GGA-PBE gives cubic perovskite SrHfO3 (remark: doubtful: it includes the strain energy of another functional's geometry) an E − E(P4/mbm) of 18.43 meV atom⁻¹.
MACE-MPA-0 (machine-learned potential) gives Sr2GaSbO6 (Fm-3m) an E − E(P4/mbm) of -11.67 meV atom⁻¹.
GGA-PBE predicts that Sr2MgWO6 (Fm-3m) (remark: doubtful) has an E − E(P4/mbm) of -181.6 meV atom⁻¹.
WC predicts that KBaI3 (R-3) has an E − E(P4/mbm) of -67.77 meV atom⁻¹.
PW91 predicts that tetragonal SrTiO3 (remark: doubtful: it includes the strain energy of another functional's geometry) has an E − E(P4/mbm) of -1.15 meV atom⁻¹.
DFT-LDA gives Sr2ZrSnO6 (Fm-3m) (remark: doubtful: it includes the strain energy of another functional's geometry) an E − E(P4/mbm) of 27.15 meV atom⁻¹.
PW91 predicts that RbAlF4 (P4/mmm) (remark: doubtful: it includes the strain energy of another functional's geometry) has an E − E(P4/mbm) of -0.16 meV atom⁻¹.